DFT results

* NbPdZn<sub>2</sub> (P4/mmm, tetragonal): r2SCAN meta-GGA formation energy from the elements -0.1 eV per atom
* Al<sub>2</sub>Fe<sub>4</sub>Mn<sub>4</sub>Nb<sub>2</sub>ScZr<sub>2</sub> (I-4, tetragonal): r2SCAN meta-GGA formation energy from the elements -0.2 eV per atom
* GaMn<sub>2</sub>Pd (I4/mmm, tetragonal): r2SCAN meta-GGA formation energy from the elements -0.3 eV per atom
* Mn2P (P4/nmm): r2SCAN meta-GGA formation energy from the elements -0.6 eV per atom